compound  case  functional  remark  nuclear quadrupole coupling constant C_Q of ⁷¹Ga [MHz]  EFG asymmetry parameter η
a-InGaZnO$_4$ (low density, 4.75 g/cc)  Ga atom (bonded to 4 O; 2.72 Å from the defect) at an O vacancy (charge 0; the missing O was bonded to 1 In, 1 Ga and 1 Zn; nearest metals In at 1.5 Å, Zn at 1.7 Å, Ga at 2.7 Å, Zn at 2.9 Å and Zn at 3.5 Å)  DFT-r2SCAN  such values missed their lab check; a learned potential made the glass; includes a lasting rearrangement of the glass  26.4  0.54